crystal  system  functional  remark  intra-adsorbate C–N bond length [Å]  intra-adsorbate N–Si bond length [Å]  longest Si-H bond length in the adsorbate [Å]
adsorbed SiH$_3$N(CH$_3$)$_2$ on the silicon-terminated (10$\bar{1}$2) surface of NbSi$_2$ already bearing 3.9 N(CH$_3$)$_2$ per square nanometer  1.53 nm² cell  rev-vdW-DF2  an adsorbed state may be short-lived  1.45  1.73  1.50